According to AM05, La4PtSeS2 in P2/m has an electronic DOS in a window of about ±0.4 eV centered on the Fermi energy of 0.675 states/eV per atom.
At the MACE-MPA-0 (machine-learned potential) level, ordered CuGa0.75Al0.25O2 in P-3m1 shows a C44 of 31.97 GPa and an isotropic Poisson ratio (VRH) of 0.319.
According to MS0, a neutral Pd-on-Te antisite (PdTe) in TaPd6Te in P4/mmm (32-site supercell) has an electronic DOS in a window of about ±0.4 eV centered on the Fermi energy of 0.501 states/eV per atom.
At the N12-SX level, the (010) Bi3PS3 surface in P21/m (8.1 Å slab) shows a calculated VBM–CBM gap of 1.2 eV.
According to HISS, a neutral vacant In site (VIn) (site 6 of 6) in In9Ga2Sn in Pmmm (24-site supercell) has an electronic DOS in a window of about ±0.4 eV centered on the Fermi energy of 0.395 states/eV per atom.
At the SevenNet-0+D3(BJ) (machine-learned potential) level, ordered HMg0.5Hg0.5OF in Pm shows a θ_D^el of 295.3 K.
At the MACE-MPA-0+D3(BJ) (machine-learned potential) level, Pb replacing In (PbIn) in InS in Pnnm (sublattice concentration 1/16) (remark: doubtful: it relaxed to a cell whose proportions differ from the given one's by over 8%) shows a ΔE_sub of 0.7 eV.
According to r2SCAN, IrNiCu2Ag3 in Cm has an E_f of 0.3 eV atom⁻¹.
According to PBEsol, the (10-10) AcTlSe2 surface in R-3m (13.0 Å slab) has an ionization potential (IP) of 4.6 eV.
At the PET-OMat-S (machine-learned potential) level, a neutral Fe vacancy (next to 6 Fe, 4 Ti and 4 Zr) in ZrTi2Fe3 in P4/mmm (54-atom cell, from the pure elements) shows an E_form of 1.4 eV.
At the vdW-DF-cx level, the (010) ordered Cd0.5Zn0.5S0.5Se0.5 surface in Pm (10.1 Å slab) (remark: doubtful: it includes the strain energy of another functional's geometry) shows a surface energy γ of 0.5 J m-2.
According to PET-OMat-S (machine-learned potential), Sc2Pt7RhIn6 in Pm (remark: doubtful: the cell and its end members may not have kept one structure) has a mixing energy relative to ScRh4In3 and ScPt4In3 in the R-3m structure of 8.083 meV per atom.
According to HSE06, Hg2NbF6 in P-31m has an electronic DOS in a window of about ±0.4 eV centered on the Fermi energy of 0.079 states/eV per atom.
According to PBEsol, Ga replacing C (GaC) (site 1 of 2) in K3ReC4N4O2 in P-1 (sublattice concentration 1/8) (remark: doubtful: the cell isn't fully relaxed) has a total spin magnetic moment of the cell of 1 Bohr magnetons and a largest on-site spin moment of 0.606 Bohr magnetons.
According to N12, TaIrCo in P63/mmc has an electronic DOS in a window of about ±0.2 eV centered on the Fermi energy of 0.753 states/eV per atom.
According to MACE-MPA-0+D3(BJ) (machine-learned potential), ZrTi2Sn2S10 in C2/m has a V/N of 21 A^3/atom.
According to r²SCAN+SOC, Bi substituting for Sn in SnTe3 in P4/mmm (1 in 8) has an electronic DOS in a window of about ±0.4 eV centered on the Fermi energy of 0.442 states/eV per atom.
At the r2SCAN level, the (001) W2Mo13 surface in P-1 (12.8 Å slab) (remark: doubtful: a label or description may not fit the structure that was computed) shows an average nearest-neighbor distance of 2.621 Å, a film thickness (nucleus to nucleus) of 11.99 Å and a minimum distance between any two atoms of 2.532 Å.
According to rev-vdW-DF2, Pb substituting for Au in purple plague (AuAl2) in Fm-3m (1 in 16) (remark: doubtful: it includes the strain energy of another functional's geometry) has a ΔE_sub of 2.3 eV.
According to r2SCAN, a neutral vacant Cd site (VCd) (next to 4 S) in Cd3S2Te in P3m1 (24-site supercell) has a calculated largest energy gap near the Fermi level of 1.101 eV and a calculated HOMO-LUMO gap of 0.000 eV.
According to TPSS, Ga replacing Ir (GaIr) in A15 Nb3Ir (x_Ga = 25%) has an electronic DOS in a window of about ±0.4 eV centered on the Fermi energy of 0.892 states/eV per atom.
According to HSE06, NiTcBr6 in P-31m (remark: doubtful: the run may have ended in a false, metastable or unconverged electronic or spin state) has a calculated largest energy gap near the Fermi level of 1.591 eV, a calculated HOMO-LUMO gap of 1.591 eV and a largest on-site spin moment of 1.556 Bohr magnetons.
According to HISS, the (010) Mg5Rh6Sn surface in Cmmm (6.6 Å slab) has a calculated VBM–CBM gap of 0.0 eV.
At the HISS level, a (0001) thin film of ScZr3In3 (thickness ≈ 12 Å, indices referred to the ordered cell) shows a calculated VBM–CBM gap of 0.0 eV.